{"formula": "ScBiTi2O6", "sg": "R3", "xc": "PET-OMat-S (machine-learned potential)", "lowest optical phonon at the zone centre (negative if imaginary) [cm⁻¹]": 70.57}
{"formula": "LaAgO2", "sg": "R-3m", "case": "uniaxial strain ε = +1% along [0001]", "xc": "PBEsol", "lowest optical phonon at the zone centre (negative if imaginary) [cm⁻¹]": 86.70}
{"formula": "Sr2TiPbO6", "sg": "P4/mmm", "xc": "MACE-MPA-0 (machine-learned potential)", "lowest optical phonon at the zone centre (negative if imaginary) [cm⁻¹]": -280.1}
{"formula": "Rb2Cu3S4", "sg": "Fmmm", "xc": "SevenNet-0 (machine-learned potential)", "lowest optical phonon at the zone centre (negative if imaginary) [cm⁻¹]": 51.20}
{"formula": "cubic strontium zirconate", "xc": "MACE-MPA-0+D3(BJ) (machine-learned potential)", "lowest optical phonon at the zone centre (negative if imaginary) [cm⁻¹]": -77.78}
{"formula": "Zn3InAlO6", "sg": "R3m", "case": "uniaxial strain ε = +2% along [0001]", "xc": "PET-MAD-S 1.6 (machine-learned potential)", "lowest optical phonon at the zone centre (negative if imaginary) [cm⁻¹]": 55.72}
{"formula": "Li2PbNP", "sg": "P4/mmm", "xc": "RPBE", "lowest optical phonon at the zone centre (negative if imaginary) [cm⁻¹]": -63.70}
{"formula": "NbMoCN", "sg": "P3m1", "xc": "MACE-MPA-0 (machine-learned potential)", "lowest optical phonon at the zone centre (negative if imaginary) [cm⁻¹]": 94.22}
{"formula": "HfCrFe2", "sg": "P4/mmm", "xc": "PW91", "lowest optical phonon at the zone centre (negative if imaginary) [cm⁻¹]": 100.3}
{"formula": "ZnSO4", "sg": "F-43m", "case": "at 3 GPa", "xc": "PET-OMat-S (machine-learned potential)", "lowest optical phonon at the zone centre (negative if imaginary) [cm⁻¹]": -153.8}
{"formula": "B5NP4", "sg": "R3m", "xc": "MACE-MPA-0 (machine-learned potential)", "lowest optical phonon at the zone centre (negative if imaginary) [cm⁻¹]": 122.9}
{"formula": "NiZnS2", "sg": "C2/m", "xc": "PET-OMat-S (machine-learned potential)", "lowest optical phonon at the zone centre (negative if imaginary) [cm⁻¹]": -66.95}
{"formula": "GaAlAs2", "sg": "R3m", "case": "-1.6% biaxial strain in the (0001) plane", "xc": "PBEsol", "lowest optical phonon at the zone centre (negative if imaginary) [cm⁻¹]": 52.40}
{"formula": "In2Ga2P3Sb", "sg": "Cm", "xc": "SevenNet-l3i5 (machine-learned potential)", "lowest optical phonon at the zone centre (negative if imaginary) [cm⁻¹]": 51.99}
{"formula": "ScNbSe4", "sg": "P-6m2", "xc": "vdW-DF", "lowest optical phonon at the zone centre (negative if imaginary) [cm⁻¹]": 24.12}
{"formula": "Sn3C5", "sg": "P-43m", "xc": "PET-OMAD-S (machine-learned potential)", "lowest optical phonon at the zone centre (negative if imaginary) [cm⁻¹]": 157.6}